Computed values

compound & system & functional & remark & result \\
\hline
CH$_3$C(C)CH$_2$ on Al-terminated Al$_3$Ta(110) & - & rev-vdW-DF2 & - & smallest bond length between C of the adsorbate and Al of the surface 1.95 Å; smallest bond length between C of the adsorbate and Ta of the surface 2.45 Å; maximum C–C bond distance in the adsorbate 1.52 Å; r$_{max}$(C–H), adsorbate-internal bonds 1.11 Å \\
CH3CH2CH adsorbed on Al-terminated θ-CuAl2(001) & - & rev-vdW-DF2 & - & smallest bond length between C of the adsorbate and Al of the surface 2.00 Å; r$_{max}$(C–H), adsorbate-internal bonds 1.11 Å; carbon–carbon bond length in the adsorbate 1.53 Å \\
CH$_3$C(CH)C(CH$_2$)CH$_2$ on Al-terminated RuAl(100) & - & rev-vdW-DF2 & - & smallest bond length between C of the adsorbate and Al of the surface 2.02 Å; maximum C–C bond distance in the adsorbate 1.51 Å \\
CH$_3$C(CH)CH$_3$/γ-TiAl(110) (Al-terminated) & - & rev-vdW-DF2 & - & smallest bond length between C of the adsorbate and Al of the surface 2.13 Å; smallest bond length between C of the adsorbate and Ti of the surface 2.22 Å; smallest bond length between H of the adsorbate and Ti of the surface 1.87 Å; length of the C–H bond in the adsorbed state 1.17 Å; maximum C–C bond distance in the adsorbate 1.52 Å \\
CH$_2$CHCH/NiAl(110) adsorption system (Al/Ni-terminated, 6.4 Al(CH$_3$)/nm² preadsorbed) & periodic surface cell of 0.94 square nanometres & rev-vdW-DF2 & the layer rearranges into a higher form than its reference, and a lower one may exist; an adsorbed state may be short-lived & smallest bond length between C of the adsorbate and Al of the surface 2.02 Å; smallest bond length between C of the adsorbate and Ni of the surface 2.07 Å; smallest bond length between H of the adsorbate and Ni of the surface 1.75 Å; r$_{max}$(C–H), adsorbate-internal bonds 1.16 Å; maximum C–C bond distance in the adsorbate 1.48 Å \\
cyclo[C(CHCH3)CHCHCHCH] adsorbed on Al/Ir-terminated IrAl(110) & - & rev-vdW-DF2 & - & smallest bond length between C of the adsorbate and Al of the surface 2.52 Å; smallest bond length between C of the adsorbate and Ir of the surface 2.21 Å; maximum C–C bond distance in the adsorbate 1.51 Å \\
Sc(C2H4)Cp2 adsorbed on Al/Sc-terminated Al3Sc(111) & - & rev-vdW-DF2 & - & smallest bond length between C of the adsorbate and Al of the surface 2.25 Å; smallest bond length between C of the adsorbate and Sc of the surface 2.36 Å; r$_{max}$(Sc–C), adsorbate-internal bonds 2.51 Å; maximum C–C bond distance in the adsorbate 1.50 Å \\
Al(C$_2$H$_5$)$_3$I on Al-terminated Al$_3$Ti(110) & - & rev-vdW-DF2 & - & smallest bond length between C of the adsorbate and Al of the surface 2.10 Å; smallest bond length between I of the adsorbate and Al of the surface 2.90 Å; r$_{max}$(Al–C), adsorbate-internal bonds 2.25 Å; maximum C–C bond distance in the adsorbate 1.54 Å; length of the Al–I bond in the adsorbed state 2.72 Å \\
CF$_2$ on clean Al(111) & not dissociated, surface concentration 0.91E14 cm-2 & rev-vdW-DF2 & at best metastable, as a reacted form is lower in r2SCAN+rVV10 & shortest C_ads–Al_surf bond distance 2.09 Å \\